Computed values

Crystal	Space group	Case	Theory	Remark	E_f [eV]
monoclinic titanium aluminum tantalum carbide TiAlTa2C4	No. 10	neutral Ti-on-Al antisite defect (TiAl), 32-atom cell, chemical potentials of the pure elements	DFT (r2SCAN)	doubtful	-2.76
Ge5Si2	Imma	neutral Ge vacancy (site 1 of 3), 28-atom cell, Si-rich	DFT-PBEsol	doubtful: a label or description may not fit the structure that was computed	2.23
In7P3As4	Imm2	neutral As interstitial, 28-atom cell, from the pure elements	PET-OMat-S (machine-learned potential)	-	2.26
Mg3Pd	P63cm	neutral Pd vacancy, 24-atom cell, Mg-rich	MS-B86bl	doubtful: it includes the strain energy of another functional's geometry	0.66
Ru5Rh	C2/m	neutral Rh vacancy, 36-atom cell, Rh-rich	PET-OMat-S (machine-learned potential)	-	2.51
tetragonal Ni3GeSe4	No. 121	neutral Ni vacancy (VNi) (site 2 of 2), 32-atom cell, chemical potentials of the pure elements	DFT (LDA)	doubtful: it includes the strain energy of another functional's geometry	0.55
orthorhombic Cd6STe5	No. 21	neutral Cd vacancy (VCd) (next to 4 Te), 24-atom cell, chemical potentials of the pure elements	SCAN	doubtful: it includes the strain energy of another functional's geometry	2.81
tetragonal Ru-Cu-Zn compound Ru2CuZn9	No. 123	neutral Ru vacancy (VRu), 48-atom cell, chemical potentials of the pure elements	MACE-MPA-0 (machine-learned potential)	-	0.58